Compound & Case & Functional & Remark & Interatomic distance between Nb and the 9th nearest of the germanium atoms neighboring it or its starting position [Å] & Radial force constant for the 9th shortest Nb–Ge contact (counting Ge atoms neighbouring Nb or its unrelaxed site) [eV/Å²] & Interatomic distance between Nb and the 10th nearest of the germanium atoms neighboring it or its starting position [Å] & Radial force constant for the 10th shortest Nb–Ge contact (counting Ge atoms neighbouring Nb or its unrelaxed site) [eV/Å²] \\
\hline
α-germanium & niobium substitutional (NbGe), neutral defect with 1 unpaired electron, Nb moves off the site, effectively an interstitial with an adjacent vacancy & HSE06 hybrid DFT & rough, as its electronic state depends on the k-points & 3.02 & 1.7 & 4.42 & 0.4 \\